harmonic transition-state theory on optB88-vdW//rev-vdW-DF2 predicts that the elementary step *N$_{2}$H$_{4}$ → 2 *NH$_{2}$ on Ru(10-15) in the presence of 8.9 preadsorbed NH species per nm² (periodic surface cell of 1.35 square nanometres) (remark: the same calculation in rev-vdW-DF2 missed its lab check on clean surfaces' barriers; the layer rearranges into a higher form than its reference, and a lower one may exist) has a log10 of the forward rate constant in s⁻¹ (200 °C) of 7.2, a log10 of the forward rate constant in s⁻¹ (300 °C) of 8.2, a log10 of the forward rate constant in s⁻¹ (400 °C) of 8.9 and a log10 of the backward rate constant in s⁻¹ (300 °C, per site at unit coverages) of -10.8.
r2SCAN gives a Zn atom (bonded to 4 O; 2.32 Å from the defect) at two interstitial H from a split H2 (charge 0; as one H on metal and a hydroxyl; the metals nearest to either H are Zn at 1.7 Å, Zn at 1.7 Å, Zn at 2.3 Å, Zn at 2.4 Å and Zn at 2.6 Å) in In-Zn-O in the amorphous phase (In:Zn at. ratio 1:5) (remark: not checked against measurements; a learned potential made the glass; with the core hole its sign may differ) an initial-state Zn 1s binding-energy shift (relative to its element's mean in the defect-free film) of 0.00 eV and an initial-state Zn 1s binding-energy shift (relative to the same atom without the defect) of 0.41 eV.
r²SCAN + transition-state theory with a kT/h prefactor predicts that a C dangling bond (backed by three C) near the interface of SiO2 on diamond(111) (0.7 Å into the diamond from interface 1, total charge 0, reaction: C• + HF → C-F + H) (remark: one path at one site in one model; not checked against measurements) has a log10 of the zero-point-corrected forward rate per second (at 125 °C) of -22.4, a log10 of the zero-point-corrected forward rate per second (at 400 °C) of -7.8, a log10 of the zero-point-corrected reverse rate per second (at 125 °C) of 2.3 and a log10 of the zero-point-corrected reverse rate per second (at 400 °C) of 6.9.
binary-encounter-Bethe (BEB) theory on Hartree-Fock orbitals with an ωB97M-V threshold predicts that gaseous AlH2(NHMe) (name: dihydrido(methylamido)aluminium) (remark: this method missed its lab check) has a peak total electron-impact ionization cross section of 9.06 Å².
HISS predicts that vanadium substituting for Al in w-aluminum nitride (total magnetic moment 0 μB for q = +2 and 1 μB for q = +1) has a mass-weighted displacement ΔQ between the charge states (+2/+1) of 0.90 amu^½ Å and a largest displacement of an atom between the charge states (+2/+1) of 0.08 Å.
optB88-vdW//rev-vdW-DF2 gives the Si$_{2}$H$_{6}$* → SiH$_{3}$SiH$_{2}$* + H* step on Si-terminated t-MoSi$_{2}$(112) at a PF$_{3}$ precoverage of 4.0 nm⁻² (periodic surface cell of 1.24 square nanometres) (remark: the same calculation in rev-vdW-DF2 missed its lab check on clean surfaces' barriers; the surface itself rearranges; the layer rearranges into a lower form than its reference; an adsorbed state may be short-lived; the layer has a lower arrangement that the search missed; counts from the reactant's rearranged layer; the top may be too high, as its layer is in a higher form than the reactant's; the search may have missed a lower arrangement of the layer) an activation barrier from the adsorbed reactant of 0.55 eV.
r²SCAN+rVV10 gives the band of the Si-N stretch of NH2 bonded to Si (2 modes per cell) at the reacting site after the step N-H* + HfCp(NMe2)3 → N-Hf(C5H5)(NMe2)2* + HNMe2 on (0001) face of beta-Si$_{3}$N$_{4}$ carrying 6.0 NH$_{2}$ sites and 6.0 NH sites per nm² (slab model with a cell area of 1.5 nm²) (remark: such values missed their lab check in r2SCAN+rVV10; the product may have lower forms) a harmonic wavenumber of the band's lowest mode of 846 cm-1 and a harmonic wavenumber of the band's highest mode of 855 cm-1.
PBE0-D3(BJ)/SMD//B3LYP-D4 gives the aqueous cleavage of the Ge-Si bond of GeH2(SiH3)-SiH3 (a cluster model of SiGe) by OH⁻ (4 further explicit waters, etchant at 1 mol/L, direct path with no adduct) (remark: this method missed its lab check; the change with temperature is unreliable; ωB97M-V's barriers for Ge and SiGe are far above those from measured etch rates) a log10 of the Eyring rate per bond in s⁻¹ (80 °C, 1 mol/L of etchant) of -6.6.
r²SCAN ΔSCF on r²SCAN+rVV10 geometries gives an S atom (in CH3O3S; bonded to 3 O and C) of reacted MeSO3H (split into CH3O3S (on Ti) and H (on O)) on hydroxylated anatase TiO$_{2}$(001) slab with 4.7 terminally bound OH per nm² of surface (adsorbed at an areal density of 0.78/nm²) (remark: its lab check passed, but had no case like this; the real surface's full reconstruction is left out; other products may be lower) a core-level S 2p3/2 binding energy (from the vacuum level of the adsorbate-free surface, calibrated to one measured line) of 174.20 eV.
HISS gives V_Ga near the interface of pseudomorphic Al$_{0.25}$Ga$_{0.75}$N on GaN(0001) (depth 4.2 Å in Al$_{0.25}$Ga$_{0.75}$N from interface 1, GaN Ga-face (0001) contacting Al$_{0.25}$Ga$_{0.75}$N, bonded to 4 N) (remark: one site in one model; a metastable level in HSE06; a broken-symmetry spin state; the same calculation in HSE06 missed its lab check) a transition level above valence band of GaN (+1/0) of 1.43 eV.
B3LYP-D4/C-PCM gives the second intermediate in the aqueous cleavage of the Si-C bond of SiF3-CH2F (a cluster model of a low-k film, as made or after a plasma) by F⁻ (3 further explicit waters, etchant at 1 mol/L, associative path; at this point: adduct) a Si-C distance (bond to the leaving group) of 1.938 Å, a Si-O distance (new bond) of 1.958 Å and an angle between the new bond and the bond to the leaving group of 89 degrees.
PBEsol gives dysprosium-doped GaN, hexagonal BN-like polymorph with planarity enforced, 4.17% cation-site doping (fully relaxed Ga$_{46}$Dy$_{2}$N$_{48}$ supercell, one special quasi-random structure) (remark: not checked against measurements) an energy relative to the wurtzite phase of 433.0 meV per formula unit.
r²SCAN ΔSCF gives a Zn atom (with a share of the trapped electrons; neighbours O at 1.96, 2.06 and 2.08 Å; nearest metal Zn at 2.62 Å; 1.84 Å from the defect) at an O vacancy holding one H (charge -1; as H on metal; the missing O was bonded to 1 In and 3 Zn; nearest metals In at 1.5 Å, Zn at 1.8 Å, Zn at 1.9 Å, Zn at 2.2 Å and In at 3.3 Å) in In-Zn-O in the amorphous phase (In:Zn at. ratio 1:3) (remark: not checked against measurements; a learned potential made the glass; it may ionize in a larger cell; metals trap two of the electrons, and in HSE06 such forms are almost never as stable as charge +1; without the cell's charged background, about 0.2 eV higher per unit of positive charge) a core-level Zn 2p binding-energy shift (relative to its element's mean in the defect-free film) of 0.15 eV.
r²SCAN+rVV10 gives the etch step (*O)SiF3 + ClF3(g) → *OClF2 + SiF4(g) (ClF3 breaking the last Si-O back bond; once the site has reacted with 1 HF) on (0001) face of alpha-quartz SiO$_{2}$ bearing 9.7 fluorine atoms per square nanometer (lateral cell size: 1.44 nm²) (remark: not checked against measurements) an adsorption energy before reaction (negative if bound) of -0.30 eV, a reaction energy (from the separated reactants to the separated products) of 0.01 eV, a reaction energy (from the separated reactants to the separated products, at the best site found) of -0.26 eV and a reaction energy (from the separated reactants to the adsorbed products, before desorption) of -0.35 eV.
RPBE ΔSCF on r²SCAN+rVV10 geometries gives a C atom (bonded to 2 O and C) of intact adsorbed EtCOOH on bare Co(0001) (coverage 1.19 per nm²) (remark: its lab check passed, but had no case like this) a core-level C 1s binding energy (from the Fermi level, calibrated to one measured line) of 287.26 eV.
HSE06 predicts that interstitial O in hexagonal La2O3 (P-3m1) (net spin 1 μB at charge +1 and 0 μB at charge 0) (remark: one charge is never the lowest (negative U); the host also self-traps holes; such energies were too low in their lab check) has a vertical photoionization energy (hole release from charge +1) of 1.81 eV.